First-principles data

| crystal | symmetry | case | functional | remark | result |
|---|---|---|---|---|---|
| formation of Ru(CH3C(O)CHC(CH2)O)(acac)* and OH* from Ru(acac)2* and O* on Ru(0001) | - | acac: acetylacetonate | optB88-vdW//rev-vdW-DF2 | the same calculation in rev-vdW-DF2 missed its lab check | activation barrier from reactants adsorbed at infinite separation 1.22 eV |
| normal-density amorphous SiO2 generated by bond switching | - | reaction Si-O + H2O → Si-OH + H-O of one molecule with one Si-O bond, at a typical Si–O–Si linkage of 166°, breaking bond 1.61 Å, target Si bonded to 4 O, leaving O to 2 Si | r2SCAN+rVV10 | the glass is a bond-switching model | zero-point energy correction to the pre-reaction complex energy (relative to the free gas and the empty glass) 0.06 eV |
| non-crystalline InGaZnO4 formed by cooling at 270 kelvin per picosecond | - | In atom (with a share of the trapped electrons; neighbours O at 2.10, 2.19 and 2.23 Å; nearest metal Zn at 2.65 Å; 2.6 Å from the defect) at interstitial H (charge -1; as a hydroxyl; nearest metals Ga at 2.4 Å, In at 2.6 Å, In at 2.6 Å, Zn at 3.0 Å and Ga at 3.2 Å) | HSE06 on r2SCAN geometries | such values missed their lab check, which had only other elements; a learned potential made the glass; it may ionize in a larger cell; metals trap two of the electrons, and in HSE06 such forms are almost never as stable as charge +1; includes a lasting rearrangement of the glass | C_Q(¹¹⁵In) 311 MHz; EFG asymmetry parameter η 0.71 |
| monoclinic HfO2 | P2_1/c | Re substituting for Hf (Re(Hf)), net magnetization 0 μB (q = -3), 1 μB (q = -4), metastable geometry for q = -3 | HISS | one charge is never the lowest (negative U); a lower electronic state was found; such barriers missed their lab check, and real ones can be far lower | electron capture barrier Eb (classical, CCD, initial charge state q = -3) 0.06 eV; ΔEb for e⁻ capture (Marcus), initial charge state -3 0.06 eV |
| bare Mo(110) | - | full inhibitor layer of phenol (bound by phenol → C6H5O* + ½ H2), 1.54 nm² cell, 2.6 molecules per nm² | r2SCAN+rVV10 | this method missed its lab check on layers' densities and losses | mean reaction energy, ΔE_rxn, per molecule -3.37 eV; re-adsorption reaction energy of the least strongly bound molecule -2.99 eV |
| beta-Si3N4 | P63/m | B on Si's site next to P on Si's site, in its lowest form at each charge | HSE06 | the supercell may bias an open shell's anisotropy; its two charges lie on unlike sites or axes; it may have changed its form; not checked against measurements | CTL (+1/0) referenced to the valence band edge, +2% in-plane biaxial strain on (001) 0.578 eV |